Simulation summary

amorphous In2O3, In atom (bonded to 6 O; 2.82 Å from the defect) at interstitial H (charge -1; as a hydroxyl; nearest metals In at 2.7 Å, In at 2.8 Å, In at 2.9 Å, In at 3.0 Å and In at 3.1 Å) by DFT (r2SCAN) (remark: such values missed their lab check, which had only other elements; a learned potential made the glass; it may ionize in a larger cell; metals trap two of the electrons, and in HSE06 such forms are almost never as stable as charge +1) -> quadrupole coupling C_Q of ¹¹⁵In -289 MHz, field-gradient asymmetry η 0.55
non-crystalline In–Ga–Zn oxide with [In]:[Ga]:[Zn] = 2:2:1, In atom (bonded to 6 O at 2.12 to 2.63 Å), non-defective cell, melt-quench realization 4 by r2SCAN with semicore states (remark: such values missed their lab check, which had only other elements; a learned potential made the glass) -> quadrupole coupling C_Q of ¹¹⁵In 315 MHz
non-crystalline InGaZnO₄ formed by cooling at 270 kelvin per picosecond, In atom (bonded to 5 O; 2.71 Å from the defect) at interstitial H (charge -1; as a hydroxyl; nearest metals Ga at 2.5 Å, In at 2.7 Å, Zn at 3.0 Å, In at 3.4 Å and In at 3.5 Å) by LAK on r2SCAN geometries (remark: such values missed their lab check, which had only other elements; a learned potential made the glass; it may ionize in a larger cell; metals trap two of the electrons, and in HSE06 such forms are almost never as stable as charge +1) -> quadrupole coupling C_Q of ¹¹⁵In -214 MHz
non-crystalline In–Ga–Zn oxide with [In]:[Ga]:[Zn] = 4:1:1, In atom (bonded to 6 O; 3.88 Å from the defect) at an O vacancy (charge +2; the missing O was bonded to 4 In; nearest metals In at 2.3 Å, In at 2.3 Å, In at 2.5 Å, In at 2.6 Å and Ga at 3.7 Å) by DFT (r2SCAN) (remark: such values missed their lab check, which had only other elements; a learned potential made the glass) -> quadrupole coupling C_Q of ¹¹⁵In 271 MHz, field-gradient asymmetry η 0.15
non-crystalline In–Ga–Zn oxide with [In]:[Ga]:[Zn] = 3:1:1, In atom (bonded to 5 O at 2.02 to 2.55 Å), non-defective cell, melt-quench realization 1 by r2SCAN with semicore states (remark: such values missed their lab check, which had only other elements; a learned potential made the glass; the sign means little, as η is near 1) -> quadrupole coupling C_Q of ¹¹⁵In -357 MHz
amorphous indium-gallium oxide (3:1 In:Ga), In atom (bonded to 6 O at 2.04 to 2.47 Å), non-defective cell, melt-quench realization 2 by r2SCAN with semicore states (remark: such values missed their lab check, which had only other elements; a learned potential made the glass) -> quadrupole coupling C_Q of ¹¹⁵In 336 MHz
amorphous indium-zinc oxide (5:1 In:Zn), In atom (bonded to 5 O; 3.47 Å from the defect) at an O vacancy holding one H (charge +1; as H on metal; the missing O was bonded to 3 In; nearest metals In at 2.1 Å, In at 2.3 Å, In at 2.5 Å, In at 3.1 Å and In at 3.2 Å) by DFT (r2SCAN) (remark: such values missed their lab check, which had only other elements; a learned potential made the glass) -> quadrupole coupling C_Q of ¹¹⁵In 126 MHz, field-gradient asymmetry η 0.86
non-crystalline In–Ga–Zn oxide with [In]:[Ga]:[Zn] = 10:1:1, In atom (bonded to 7 O; to 6 O without the defect; 3.57 Å from the defect) at interstitial H (charge -1; as a hydroxyl; nearest metals Ga at 2.4 Å, In at 2.8 Å, In at 3.0 Å, In at 3.1 Å and In at 3.1 Å) by LAK on r2SCAN geometries (remark: such values missed their lab check, which had only other elements; a learned potential made the glass; metals trap two of the electrons, and in HSE06 such forms are almost never as stable as charge +1; includes a lasting rearrangement of the glass; the sign means little, as η is near 1) -> quadrupole coupling C_Q of ¹¹⁵In 151 MHz
non-crystalline In–Ga–Zn oxide with [In]:[Ga]:[Zn] = 3:1:2, In atom (bonded to 5 O at 2.07 to 2.42 Å), non-defective cell, melt-quench realization 2 by r2SCAN with semicore states (remark: such values missed their lab check, which had only other elements; a learned potential made the glass) -> quadrupole coupling C_Q of ¹¹⁵In -278 MHz
non-crystalline In–Ga–Zn oxide with [In]:[Ga]:[Zn] = 1:2:1, In atom (bonded to 6 O; 3.93 Å from the defect) at interstitial H (charge -1; as H on metal; nearest metals In at 1.8 Å, Ga at 2.2 Å, Ga at 2.7 Å, Zn at 3.1 Å and In at 3.1 Å) by DFT (r2SCAN) (remark: such values missed their lab check, which had only other elements; a learned potential made the glass; usually not the lowest form at this charge) -> quadrupole coupling C_Q of ¹¹⁵In 226 MHz, field-gradient asymmetry η 0.30
amorphous indium-zinc oxide (1:1 In:Zn), In atom (bonded to 5 O and 1 H; to 6 O without the defect; 1.97 Å from the defect) at an O vacancy holding one H (charge +1; as H on metal; the missing O was bonded to 1 In and 3 Zn; nearest metals Zn at 1.7 Å, In at 2.2 Å, Zn at 2.4 Å, Zn at 2.5 Å and In at 3.3 Å) by DFT (r2SCAN) (remark: such values missed their lab check, which had only other elements; a learned potential made the glass) -> quadrupole coupling C_Q of ¹¹⁵In -63 MHz, field-gradient asymmetry η 0.67
amorphous indium-zinc oxide (1:3 In:Zn), In atom (bonded to 6 O; 3.66 Å from the defect) at an O vacancy (charge 0; the missing O was bonded to 1 In and 3 Zn; nearest metals Zn at 1.7 Å, Zn at 1.8 Å, In at 2.0 Å, Zn at 2.4 Å and In at 3.3 Å) by LAK on r2SCAN geometries (remark: such values missed their lab check, which had only other elements; a learned potential made the glass) -> quadrupole coupling C_Q of ¹¹⁵In 52 MHz